{"compound": "Ni3Pt4Zn2", "space_group": "C2/m", "method": "r²SCAN", "volume [Å³/atom]": 13.3}
{"compound": "Tm2Ru3Ge5", "space_group": "Ibam", "method": "r²SCAN", "nearest neighbours (Ru–Ge) [Å]": 2.39, "nearest neighbours (Tm–Ge) [Å]": 2.97}
{"compound": "Bi2FeSbO8", "space_group": "Cmmm", "method": "r²SCAN+U", "elastic constant (C11) [GPa]": 334, "elastic constant (C12) [GPa]": 13.6, "elastic constant (C13) [GPa]": 169, "elastic constant (C22) [GPa]": 331, "elastic constant (C23) [GPa]": 80.3, "elastic constant (C33) [GPa]": 303}
{"compound": "Ca1 K2 O12 P4", "space_group": "I4̄", "method": "r²SCAN", "mean Bader charge (K) [e]": 0.89, "mean Bader charge (Ca) [e]": 1.70, "mean Bader charge (P) [e]": 3.85, "mean Bader charge (O) [e]": -1.57}
{"compound": "C1 N2 Pm2 S2", "space_group": "C2/m", "method": "r²SCAN", "electron mass (at 10° from a) [m_e]": 0.81, "electron mass (along b) [m_e]": 1.3, "electron mass (at 10° from the normal to the ab plane) [m_e]": 1.4}
{"compound": "Ca1 In2 Mg1", "space_group": "Pnma", "method": "r²SCAN", "absorption of a small sphere in water (400 to 700 nm) [μm²/μm³]": 11, "absorption of a small sphere in water (700 to 1350 nm) [μm²/μm³]": 2.9}
{"compound": "Ir2 Nb3 Rh3", "space_group": "Pmmm", "method": "r²SCAN", "reflectance (450 nm) [%]": 63, "reflectance (550 nm) [%]": 62, "reflectance (633 nm) [%]": 62, "reflectance (650 nm) [%]": 62}
{"compound": "Bi1 Ga1 Ni2 Ti2", "space_group": "I4̄2d", "method": "r²SCAN shifted to the HSE06 gap + spin-orbit coupling", "calculated onset above band gap [eV]": 0.45, "onset of direct absorption at 10 per μm [eV]": 1.33, "direct absorption at 589 nm [per μm]": 61, "efficiency of an ideal solar cell 0.5 μm thick by direct absorption [%]": 13.6}
{"compound": "C₁₄H₁₀BrF₃O₄", "space_group": "P1̄", "method": "r²SCAN+rVV10", "nearest neighbours (C–H) [Å]": 1.08, "nearest neighbours (C–O) [Å]": 1.20, "nearest neighbours (C–F) [Å]": 1.34, "nearest neighbours (C–C) [Å]": 1.35, "nearest neighbours (C–Br) [Å]": 2.02}
{"compound": "BaMgPd2In4", "space_group": "Amm2", "method": "r²SCAN", "volume [Å³/atom]": 23.6}
{"compound": "Co2 Rh1 Si2", "space_group": "P4/mbm", "method": "r²SCAN", "mean Bader basin volume (Co) [Å³]": 10.8, "mean Bader basin volume (Rh) [Å³]": 15.0, "mean Bader basin volume (Si) [Å³]": 10.0}
{"compound": "demicheleite-(Br) (BiSBr)", "space_group": "Pnma", "method": "r²SCAN+rVV10", "mean Bader charge (Bi) [e]": 1.40, "mean Bader charge (S) [e]": -0.82, "mean Bader charge (Br) [e]": -0.58}
{"compound": "Hf1 K3 S3", "space_group": "C2/m", "method": "r²SCAN+rVV10", "mean Bader charge (K) [e]": 0.80, "mean Bader charge (Hf) [e]": 1.74, "mean Bader charge (S) [e]": -1.38}
{"compound": "Ba3Al2As4", "space_group": "Pnma", "method": "r²SCAN+rVV10", "band centre from the valence band top (filled shells, As 4p) [eV]": -1.76}
{"compound": "bertrandite Be₄Si₂O₇(OH)₂", "method": "r²SCAN", "mean Bader charge (Be) [e]": 1.77, "mean Bader charge (H) [e]": 0.60, "mean Bader charge (Si) [e]": 3.34, "mean Bader charge (O) [e]": -1.66}
{"compound": "Ir1 K2 Na1 O4", "space_group": "I4̄", "method": "HSE06", "calculated least direct gap [eV]": 1.41}